Computed values

SiGe8C (space group R3m, #160) by r2SCAN meta-GGA -> electronic density of states near the Fermi level (within about 0.2 eV) 0.060 states/eV per atom
Ru3Rh (space group P63/mmc, #194) by OFR2 -> theoretical Eg 0.00 eV
KBaSeBr (space group P4/mmm, #123) by PET-OMAD-S (machine-learned potential) -> frequency of the lowest Γ-point optical mode (negative values denote imaginary frequencies) 43.32 cm^-1, orientation-averaged phonon thermal conductivity at 300 K 2.991 W m-1 K-1, lattice thermal conductivity perpendicular to the c axis at 300 K 3.216 W m-1 K-1, κL,c(300 K) 2.542 W m-1 K-1, mean phonon thermal conductivity κph at 300 K, excluding phonon-isotope scattering 3.016 W m-1 K-1
Na2Li2CaP2 (space group R-3m, #166), -0.8% uniaxial strain along [1-100] by DFT (PBEsol) (remark: doubtful) -> mean electronic dielectric constant ε∞ 7.801, mean long-wavelength refractive index 2.793
Sc2NbZn (space group P4/mmm), -2.4% biaxial strain in the (100) plane by TPSS -> electronic density of states near the Fermi level (within about 0.2 eV) 0.877 states/eV per atom, Fermi velocity averaged over the Fermi surface 3.062 10⁵ m/s
Ni4BC (space group P4/mmm, #123) by PBEsol+DMFT -> largest lasting magnetic moment of any d shell in the paramagnetic regime 0.029 μB, largest unscreened (instantaneous) d-shell local moment 1.062 μB, quasiparticle mass enhancement 1/Z 1.216
In3ScAl2Sb6 (space group Pmm2) by DFT (PBEsol) -> formation enthalpy -0.12 eV per atom
Ta5Nb (space group P4/mmm, #123) by MACE-MPA-0 (machine-learned potential) -> polycrystalline shear modulus in the Voigt-Reuss-Hill approximation 29.78 GPa, E_VRH 84.98 GPa, elastic stiffness constant C11 236.6 GPa, elastic stiffness constant C12 170.8 GPa, elastic stiffness constant C13 171.4 GPa, elastic stiffness constant C33 238.6 GPa
GaAlNP (space group P3m1, #156) by DFT-LDA -> bulk elastic modulus 112 GPa
ordered SrScIn0.25Ga0.75 (space group I4mm, #107) by HSE06 hybrid DFT -> theoretical Eg 0.23 eV
NaIrS2 (space group P-3m1, #164) by DFT (PBEsol) -> bulk elastic modulus 78 GPa
Ga4PAs2Sb (space group P-42m) by SCAN+rVV10 -> theoretical direct band gap 0.362 eV
TlNa2CuO2 (space group I4mm, #107) by r2SCANh -> theoretical direct band gap 0.775 eV
Ti2CuPd5 (space group I4/mmm) by DFT (PBEsol) -> frequency of the lowest Γ-point optical mode (negative values denote imaginary frequencies) 86.00 cm^-1
Ta3W2Mo (space group P4/mmm, #123) by HSE03 -> frequency of the lowest Γ-point optical mode (negative values denote imaginary frequencies) 60.54 cm^-1
Ba2GeO4 (space group I4/mmm, #139) by r2SCAN meta-GGA -> frequency of the lowest Γ-point optical mode (negative values denote imaginary frequencies) 104.2 cm^-1, mean electronic dielectric constant ε∞ 4.143, mean long-wavelength refractive index 2.035, optical birefringence (extraordinary minus ordinary) -0.029; vs experiment: Ba2GeO4 (orthorhombic, Pnma): refractive index = 1.83 (at 589 nm, least principal value)